{"compound": "Ga4Al2P3Sb3", "space_group": "P-4m2", "system": "+1.2% uniaxial strain along [110]", "method": "GLLB-SC", "calculated band-gap energy [eV]": 0.67}
{"compound": "LiNiO₇P₂", "space_group": "C2, monoclinic", "system": "+1.6% biaxial strain in the (100) plane", "method": "r²SCAN", "volume [Å³ per atom]": 10.2}
{"compound": "CaGaPt", "space_group": "Pnma, orthorhombic", "system": "+1% uniaxial strain along [100]", "method": "PET-OMat-S (machine-learned potential)", "strain energy [meV per atom]": 0.479, "tension-positive uniaxial stress [GPa]": 0.778}
{"compound": "CuI", "system": "sheet, +3% uniaxial strain in its plane, at right angles to a shortest lattice vector", "method": "HSEsol", "calculated band-gap energy [eV]": 3.37}
{"compound": "alpha-SnO", "space_group": "P4/nmm", "system": "+1.6% biaxial strain in the (100) plane, other dimensions held", "method": "PBE+D3(BJ)", "strain energy [meV per atom]": 1.599, "⟨σ_∥⟩ (tension positive) [GPa]": 1.218}
{"compound": "Al₂GaNi₉", "space_group": "P4/mmm, tetragonal", "method": "GGA-PBE", "remark": "doubtful: it includes the strain energy of another functional's geometry", "ΔE_f [eV atom⁻¹]": -0.34}
{"compound": "Hf3Zr2C4N", "space_group": "Cm", "system": "-3% biaxial strain in the (100) plane", "method": "GGA-PBEsol", "a-axis length [Å]": 10.89, "length of lattice vector b [Å]": 3.163, "cell parameter along the c axis [Å]": 7.748, "density [g cm⁻³]": 11.05, "mean NN distance [Å]": 2.246, "d_min(Zr–first shell) [Å]": 2.254}
{"compound": "B₅P₄Sb", "space_group": "Imm2, orthorhombic", "method": "revPBE+D3(BJ)", "harmonic average of the effective mass of holes over crystal directions [m_0]": 0.352}
{"compound": "wurtzite MgTe", "space_group": "P6₃mc, hexagonal", "system": "+0.8% uniaxial strain along [0001]", "method": "GGA-PBE", "a-axis length [Å]": 4.597, "cell parameter along the c axis [Å]": 7.561, "density [g cm⁻³]": 3.646, "mean NN distance [Å]": 2.819, "d_min(Te–first shell) [Å]": 2.819, "largest Te–ligand distance in the first coordination shell [Å]": 2.831, "measured": "unstrained MgTe (wurtzite, P63mc): a = 4.54, c = 7.39 Å (298 K), density 3.85 g/cm³"}
{"compound": "ZrTiSi2", "space_group": "Pmmn", "method": "optB88-vdW", "ΔE_f [eV atom⁻¹]": -0.49}
{"compound": "FPPbSn", "space_group": "Amm2, orthorhombic", "system": "at 4 GPa", "method": "GGA-PBEsol", "largest P–ligand distance in the first coordination shell [Å]": 2.753, "ΔV/V [%]": -7.857}
{"compound": "HfSSe₃Zr", "space_group": "P3m1, trigonal", "method": "HSE06@PBE", "calculated lowest direct bandgap [eV]": 1.977}
{"compound": "CaPd2Si2", "space_group": "I4/mmm", "system": "at 6 GPa", "method": "LDA", "electronic density of states near the Fermi level (within about 0.2 eV) [states/eV per atom]": 0.528}
{"compound": "MoS₈V₂W", "space_group": "P6̄m2, hexagonal", "system": "+2% uniaxial strain along [1-100]", "method": "GGA-PBE", "magnetic moment [Bohr magnetons per atom]": 0.13}
{"compound": "PtFeNi2", "space_group": "R3m", "method": "EAM (force field)", "elastic stiffness constant C44 [GPa]": 47.79, "ν_H": 0.358, "v_L (polycrystal) [km s⁻¹]": 4.298, "transverse acoustic velocity v_T in polycrystalline form [km s⁻¹]": 2.019, "Θ_D (elastic) [K]": 296.6}
{"compound": "MoS₂Se₂W", "system": "sheet, +1.5% biaxial strain in its plane", "method": "Stillinger-Weber (force field)", "lowest q = 0 optical phonon frequency ν_opt (minus sign if imaginary) [1/cm]": 125.9}
{"compound": "CsLiN₂Sn", "space_group": "P4̄m2, tetragonal", "system": "-0.5% biaxial strain in the (001) plane", "method": "r²SCAN", "electron effective mass m* [m_0]": 0.24}
{"compound": "S₅SeSn₃", "space_group": "P3m1, trigonal", "system": "+0.75% biaxial strain in the (0001) plane", "method": "PBE0@PBE", "calculated band-gap energy [eV]": 2.24}
{"compound": "wurtzite BeO", "space_group": "P63mc", "system": "+2.4% biaxial strain in the (10-10) plane", "method": "GGA-PBEsol", "remark": "without LO-TO splitting", "top zone-centre optical mode [1/cm]": 848, "measured": "unstrained BeO (bromellite, P63mc): highest zone-centre phonon 1097 cm⁻¹ (Raman)"}
{"compound": "MoSi₄W", "space_group": "Cmme, orthorhombic", "system": "+1% biaxial strain in the (010) plane", "method": "optB88-vdW", "volume [Å³ per atom]": 14.1}
{"compound": "AlBa₂O₆Ta", "space_group": "Fm3̄m, cubic", "system": "started as Fm-3m", "method": "MACE-MPA-0 (machine-learned potential)", "ΔE_f [eV atom⁻¹]": -3.14}
{"compound": "C14 Fe₂Ti", "system": "+2.4% uniaxial strain along [0001]", "method": "GGA-PBE", "remark": "doubtful", "magnetic moment [Bohr magnetons per atom]": 0.87}
{"compound": "Bi₂MgTiZr₂", "space_group": "Immm, orthorhombic", "system": "+2% biaxial strain in the (001) plane", "method": "MACE-MPA-0 (machine-learned potential)", "remark": "doubtful: it relaxed to a cell whose proportions differ from the given one's by over 8%", "strain energy [meV per atom]": 5.875, "⟨σ_∥⟩ (tension positive) [GPa]": 2.008}
{"compound": "Te₃V₂", "space_group": "R3̄, rhombohedral", "method": "GGA-PBE", "electronic density of states near the Fermi level (within about 0.2 eV) [states/eV per atom]": 0.994, "degree of spin polarisation around E_F [%]": 88.35, "maximum spin magnetic moment on a single atom [Bohr magnetons]": 2.050}